DFT results

rVV10 gives GeSSe (space group P21/m) a formation enthalpy of -0.18 eV per atom.
r2SCAN+D3(BJ) gives trigonal BiGaO₆Se (space group P312, #149) a minimum optical phonon frequency ω_min at the Γ point (imaginary modes negative) of 99.98 cm^-1, an ε_∞ (isotropic average) of 4.986, a direction-averaged n(0) of 2.233 and a signed birefringence (n_ε − n_ω) of 0.039.
MACE-MPA-0 (machine-learned potential) gives monoclinic ordered Ga₀.₇₅Al₀.₂₅As (space group Cm, #8) a minimum optical phonon frequency ω_min at the Γ point (imaginary modes negative) of 56.30 cm^-1.
HSE predicts that orthorhombic BGa₂N₅Sc₂ (space group Imm2, #44) (keeping the Ga₂Al₂BN₅ lattice) has a minimum optical phonon frequency ω_min at the Γ point (imaginary modes negative) of -110.7 cm^-1.
r²SCAN gives orthorhombic Al₂InN₃ (space group Imm2, #44) a formation enthalpy of -1.07 eV per atom.
HSE gives orthorhombic Al₂In₂N₃P (space group Pmm2, #25) a density of states within about 0.2 eV of the Fermi energy of 0.039 states/eV per atom.
GGA-PBEsol gives cubic AlCl₆La (space group Fm-3m, #225) a V/N of 32.4 A^3/atom.
vdW-DF-cx predicts that hexagonal tricopper silicide (space group P6₃/mmc, #194) has a density of states within about 0.2 eV of the Fermi energy of 0.260 states/eV per atom and a structural energy difference relative to the I4/mmm form of -10.60 meV per atom.